DFT-HSE06 gives NaBiCd2Se4 in P-3m1 a calculated VBM–CBM gap of 1.67 eV.
DFT-r2SCAN predicts that TiTaRe intermetallic in I4mm has a mass density of 14.19 g cm⁻³, an energy above the convex hull of competing phases of 34 meV/atom, an atomization energy per atom of 7.07 eV per atom and a density of states at the Fermi level of 0.83 per eV per atom.
DD-r2SCANH gives Ca2CO4 in Pnma a difference between the lowest direct and fundamental band gaps (E_dir − E_g) in DD-r2SCANH of 0.00 eV.
DFT-r2SCAN predicts that CsKFe4O7 (cesium potassium iron oxide) in F-43m has a total magnetic moment per atom of 0.00 μB/atom.
DFT-HSE06 predicts that bismuth manganite (BiMnO3) in C2/c has an E_form of -1.45 eV per atom.
r2SCAN+rVV10 predicts that jeppeite (potassium hexatitanate) has a bulk elastic modulus of 131 GPa.
DFT-r2SCAN predicts that lithium titanyl phosphate (LiTiO(PO4)) in Pnma has a mass density of 3.23 g cm⁻³, an energy above the convex hull of competing phases of -11 meV/atom and an atomization energy per atom of 5.82 eV per atom.
DFT-r2SCAN predicts that CeCo5P3 in P4/mmm has an E_form of -0.61 eV per atom.
DFT-r2SCAN predicts that NiCuZn2 intermetallic in Fm-3m has a calculated VBM–CBM gap of 0.00 eV.
DFT-r2SCAN gives Pa2O4S in R-3m (gap: HSE06, wavelength: 589, thickness: 500) a calculated Kane energy at the minimum direct band gap of 1.03 eV.
DFT-r2SCAN predicts that potassium orthovanadate (K3VO4) in I-42m has a mass density of 2.61 g cm⁻³ and an atomization energy per atom of 4.64 eV per atom.
DFT-r2SCAN predicts that Na3CuF5 (sodium copper fluoride) in C2/c (remark: the magnetic order is undecided) has a maximum local moment m_max of 0.74 Bohr magnetons, a net magnetization of 0.10 T and an energy of the lowest non-ferromagnetic order relative to the ferromagnetic state of 0.0 meV per magnetic atom.